First-principles data

At the PBE+D4 level, willemite-II Si3N4 (remark: doubtful: it includes the strain energy of another functional's geometry) shows an energy relative to the P31c phase of 62.05 meV/atom.